DFT results

Q: What does optPBE-vdW give for the (110) SnAuPd4 surface (space group No. 12) (14.2 Å thick layer)?
A: The calculated band gap is 0.00 eV.

Task: estimate the HSE06 result for the (10-10) ReBe2 surface (space group No. 194) (11.3 Å thick layer) (remark: doubtful: it includes the strain energy of another functional's geometry).
Answer: γ_surf 4.01 J m-2

Q: What does SevenNet-0 (machine-learned potential) give for neutral antisite indium on the barium sublattice in Sn3InAg4Ba2 (space group No. 115) (pure-element reservoirs, 30-atom supercell)?
A: The E_f is 2.29 eV.

Task: estimate the r2SCAN+rVV10 result for the (11-20) surface of MgNi4P2 (space group R-3m) (3.8 Å film).
Answer: density of states N(E) averaged over approximately EF ± 0.2 eV 0.544 states/eV per atom

Task: estimate the r2SCAN+D3(BJ) result for Sb2STe2 (space group No. 2).
Answer: lattice constant a 4.154 Å, length of lattice vector b 7.131 Å and cell parameter along the c axis 10.30 Å

Q: What does WC give for the (100) Al6GaAg2 surface (space group No. 12) (12.7 Å thick layer) (remark: doubtful: it includes the strain energy of another functional's geometry)?
A: The γ_surf is 1.07 J m-2.

Q: What does r2SCAN+SOC give for the (11-20) surface of ZrInSeS (space group R3m) (5.4 Å film)?
A: The γ_surf is 0.54 J m-2.

Q: What does rVV10 give for Hf2FeIr2CuGa2 (space group P-4m2) (remark: doubtful: it includes the strain energy of another functional's geometry)?
A: The heat of formation is -0.49 eV atom⁻¹.